crystal, symmetry, system, theory, remark, result
monoclinic HfO2, P21/c, "Re on Hf's site, net spin 3 μB at charge -2 and 2 μB at charge -3, in a metastable form at charge -3", HSE06, one charge is never the lowest (negative U); the spin is unsure; such values missed their lab check, "E_rel (q = -2, from the q = -3 geometry) 0.99 eV; dimensionless Huang–Rhys coupling constant S for the defect relaxing in charge state -2 from its charge -3 geometry 35; 1D effective phonon energy ħΩ, charge -2, -2/-3 CCD 22 meV; E_rel (q = -3, from the q = -2 geometry) 0.80 eV; dimensionless Huang–Rhys coupling constant S for the defect relaxing in charge state -3 from its charge -2 geometry 30; 1D effective phonon energy ħΩ, charge -3, -2/-3 CCD 19 meV"
diamond cubic Si, Fd-3m, "Se on Si's site next to interstitial O, net spin 0 μB at charge +2 and 1 μB at charge +1", DD-r²SCAN, such values missed their lab check, "E_rel (q = +2, from the q = +1 geometry) 0.05 eV; dimensionless Huang–Rhys coupling constant S for the defect relaxing in charge state +2 from its charge +1 geometry 1.8; 1D effective phonon energy ħΩ, charge +2, +2/+1 CCD 27 meV; E_rel (q = +1, from the q = +2 geometry) 0.05 eV; dimensionless Huang–Rhys coupling constant S for the defect relaxing in charge state +1 from its charge +2 geometry 1.8; 1D effective phonon energy ħΩ, charge +1, +2/+1 CCD 26 meV"
beta-silicon nitride, P6_3/m, "Ir interstitial (Ir_{i}), net magnetization 2 μB (q = +1), 1 μB (q = 0)", HSE06, such values missed their lab check, "E_rel (q = +1, from the q = 0 geometry) 1.57 eV; dimensionless Huang–Rhys coupling constant S for the defect relaxing in charge state +1 from its charge 0 geometry 96; 1D effective phonon energy ħΩ, charge +1, +1/0 CCD 14 meV; E_rel (q = 0, from the q = +1 geometry) 1.11 eV; dimensionless Huang–Rhys coupling constant S for the defect relaxing in charge state 0 from its charge +1 geometry 63; 1D effective phonon energy ħΩ, charge 0, +1/0 CCD 15 meV"
alpha-quartz SiO2, P3221, "interstitial K, net spin 1 μB at charge 0 and 0 μB at charge -1, in a metastable form at charge -1", r2SCAN, one charge is never the lowest (negative U); such values missed their lab check, "E_rel (q = 0, from the q = -1 geometry) 1.80 eV; dimensionless Huang–Rhys coupling constant S for the defect relaxing in charge state 0 from its charge -1 geometry 53; 1D effective phonon energy ħΩ, charge 0, 0/-1 CCD 29 meV; 1D effective phonon energy ħΩ, charge -1, 0/-1 CCD 27 meV; emission FWHM at 0 K for hole capture in charge state -1 0.68 eV"